| formula | space group | method | result |
|---|---|---|---|
| HfZrAgAu intermetallic | P4mm | r2SCAN meta-GGA | absorption cross section per unit volume of a small sphere in water from 400 to 700 nm 11 μm²/μm³; absorption cross section per unit volume of a small sphere in water from 700 to 1350 nm 4.2 μm²/μm³ |
| yttrium gold sulfide (YAuS2) | Pnma | r2SCAN meta-GGA | mean atoms-in-molecules (AIM) charge on Y 2.06 e; mean atoms-in-molecules (AIM) charge on Au 0.09 e; mean atoms-in-molecules (AIM) charge on S -1.08 e |